Calculated properties

compound  symmetry  system  method  remark  result
ferroelectric lithium tantalate  R3c, No. 161  point defect Au$_\text{i}$  r2SCAN with HSE06 band edges  a lower state may be missing; spin-orbit coupling matters here, and is left out; less sure for a partly filled d or f shell; a charge may not be stable; the host's gap is unsure; the guest may have taken a host atom's site  E(3+/2+) - E$_{VBM}$ 2.14 eV; E$_{CBM}$ - E(3+/2+) 3.30 eV; E(2+/1+) - E$_{VBM}$ 2.20 eV; E$_{CBM}$ - E(2+/1+) 3.23 eV
low-cristobalite SiO$_{2}$(101) carrying 4.9 single (Q³) SiOH groups per 100 Å²  -  reaction O-AlMe2* + H2 → O-AlHMe* + CH4 (co-reactant's ligand exchange; following O-H* + AlMe3 → O-AlMe2* + CH4; the grafted Al is bonded to one O and one OH of the surface), 1.63 nm² surface cell  HSE06-D3(BJ)//r2SCAN+rVV10 with a ωB97M-V cluster correction  not checked against measurements  energy of adsorption of the unreacted species (exothermic taken as negative) -0.06 eV; energy of the separated products relative to the separated reactants -0.22 eV; pre-desorption reaction energy E$_{rxn}$ (vs. separated reactants) 0.26 eV
bare RuAl(110)  -  ordered monolayer of the sulfonic acid C6H6O3S (R-SO3H → RSO3* + ½ H2, R = phenyl), 3.99 molecules per nm², 2 per cell  rev-vdW-DF2  this kind of calculation missed its lab check; r2SCAN+rVV10's magnetism here may be an artefact; such changes were mostly too negative  work-function modification Δϕ due to the coating -2.46 eV
amorphous InGaO_x (In/Ga = 1/2)  -  O atom (bonded to 1 In and 2 Ga; 3.64 Å from the defect) at an O vacancy (charge 0; the missing O was bonded to 2 In and 2 Ga; nearest metals In at 1.8 Å, Ga at 2.1 Å, Ga at 2.1 Å, In at 2.6 Å and Ga at 3.3 Å)  LAK on r2SCAN geometries  such values missed their lab check; a learned potential made the glass  ¹⁷O quadrupole coupling constant (C_Q) 6.49 MHz
Zn$_{2}$SnO$_{4}$ (P$_{4122}$) with 12.5% of the Zn sites occupied by Ce (3.1×10²¹ cm⁻³)  -  periodically repeated neutral dopants, site with 4 O neighbors, r2SCAN lattice constants of the pristine host, no SOC  LAK on r2SCAN geometries  the same calculation in HSE06 missed its lab check  ε$_{F}$ − ε$_{v}$ 4.225 eV; absorption-edge blueshift 1.960 eV
zinc-blende boron nitride  -  point defect Ni$_\text{B}$, charge +1, spin 1, about Cs symmetry, nucleus: B with 4 N at 1.55 to 1.57 Å, 2.58 Å from the atom with the most spin  hybrid DFT (HSE06)  in a test radical the isotropic part was over 25% off the all-electron value  ¹¹B Fermi contact term A$_{iso}$ -3.10 MHz; axial part b of the boron-11 hyperfine tensor (where A∥ = a + 2b) 1.14 MHz
orthorhombic Si$_{2}$N$_{2}$O (disilicon dinitride oxide)  Cmc2$_{1}$, No. 36  nearest-neighbor B$_\text{Si}$–B$_\text{Si}$ pair, charge -1, spin 1/2, about C1 symmetry, nucleus: O with 1 B at 1.47 Å and 1 Si at 1.61 Å, 2.51 Å from the atom with the most spin  PBEsol on HSE06 geometries  -  ¹⁷O isotropic hyperfine coupling constant -1.88 MHz; anisotropic ¹⁷O hyperfine coupling constant b (A∥ = a + 2b) -7.15 MHz; ¹⁷O nuclear quadrupole coupling e²Qq/h -6.23 MHz; Voronoi spin population of the atom 0.042 electrons
cubic Al (aluminum)  Fm$\bar{3}$m, No. 225  point defect S$_\text{i}$, most stable position, S coordination: 4 Al, S source: S$_{2}$(g)  DFT (r2SCAN)  not checked against measurements  solution energy without ZPE correction 1.50 eV; zero-point-corrected energy of solution ΔE$_{sol}$ 1.54 eV
breakup of surface-bound SiCl$_{2}$N(CH$_{3}$)$_{2}$ into an adsorbed SiClN(CH$_{3}$)$_{2}$ fragment and one chlorine adatom on the scandium/silicon-terminated (010) face of ScSi (c the shortest axis, b the longest)  -  -  r2SCAN+rVV10//rev-vdW-DF2  not checked against measurements  ΔE$_{rxn}$ (species adsorbed separately) -0.61 eV
N2 adsorbed on Mo(110) precovered with 4.5 N(CH3)2 per nm²  -  1.12 nm² cell  RPBE//rev-vdW-DF2  the same calculation in rev-vdW-DF2 missed its lab check on clean surfaces  adsorption energy E$_{ads}$ (negative = bound) -0.18 eV; ΔΔE_ads vs. clean surface (positive = weaker binding) 0.60 eV
ordered Hf$_{0.5}$Zr$_{0.5}$O$_{2}$  Pc, No. 7  point defect N$_\text{i}$, total spin moment of 1 μB in the +4 charge state and 0 μB in the +3 charge state, with a metastable structure in the +4 charge state  hybrid DFT (HSE06)  one charge is never the lowest (negative U); such values missed their lab check  effective vibrational energy ħΩ of the charge +4 state along the +4/+3 configuration coordinate 26 meV; relaxation energy in charge state +3, from the equilibrium geometry of charge state +4 1.26 eV; mean number of phonons emitted (Huang–Rhys factor) on relaxing in charge state +3 from the charge +4 geometry 37; effective vibrational energy ħΩ of the charge +3 state along the +4/+3 configuration coordinate 29 meV; photoluminescence linewidth at 0 K for recombination of a conduction-band electron with the defect in charge state +4 0.53 eV
O vacancy with added H near the interface of monoclinic HfO$_{2}$(001) on amorphous SiO$_{2}$  -  0.7 Å from interface 1, on the monoclinic HfO$_{2}$ side  HISS  one site in one model; includes a wider rearrangement of the stack; its rebonding leaves an atom further out short of a bond; the same calculation in HSE06 missed its lab check  CTL (+1/-1) relative to the m-HfO$_{2}$ VBM 5.50 eV
bare Ru(0001)  -  gain peak (mostly the antisymmetric deformation of CH3 bonded to N; the highest in wavenumber of 3 such) in the infrared difference spectrum (after less before, reacting groups only, field normal to the surface, 20 cm-1 line width) of the step Hf(NMe2)4 → Hf(NMe2)3* + NMe2*, 1.0 nm² cell  r2SCAN+rVV10  not checked against measurements; the product may have lower forms  ΔI$_{IR}$ gained per cell (equal-height single line) 5.0 km/mol
amorphous Ga-Zn oxide (Ga:Zn = 1:5)  -  Zn atom (bonded to 4 O; 3.04 Å from the defect) at interstitial H (charge -1; as a hydroxyl; nearest metals Zn at 2.3 Å, Zn at 2.5 Å, Zn at 2.8 Å, Zn at 3.0 Å and Zn at 3.4 Å)  LAK on r2SCAN geometries  such values missed their lab check; a learned potential made the glass; metals trap two of the electrons, and in HSE06 such forms are almost never as stable as charge +1; includes a lasting rearrangement of the glass  ⁶⁷Zn C_Q 21.7 MHz
O at an interstitial site in amorphous Ga-Zn oxide (Ga:Zn = 5:1 at. ratio)  -  -  HSE06 (relaxed in HSE06)  a learned potential made the glass; not checked against measurements; a lower hop is often missed  standard deviation over sites of the lowest single-hop barrier (charge -2, the spare oxide ion moves on) 0.29 eV
wurtzite AlN  P63mc  Ta on Al's site, charge +1, 1 unpaired electron, no free-carrier scattering, 1e20 defects/cm³  PBEsol (partly with r2SCAN force constants) + T-matrix and Boltzmann transport  the same calculation in r2SCAN missed its lab check on dopants that give free carriers; the defect's scattering is probably a little low; leaves out scattering by the defect's spin or reorientation; from a small supercell, whose images affect the defect strongly; the force constants are rough; sensitive to a small gap between the defect's levels  mean phonon relaxation rate due to defect scattering at 2 THz 33 ns⁻¹; mean phonon relaxation rate due to defect scattering at 3 THz 340 ns⁻¹; mean phonon relaxation rate due to defect scattering at 4 THz 150 ns⁻¹; mean phonon relaxation rate due to defect scattering at 6 THz 91 ns⁻¹; mean phonon relaxation rate due to defect scattering at 8 THz 100 ns⁻¹; mean phonon relaxation rate due to defect scattering at 12 THz 110 ns⁻¹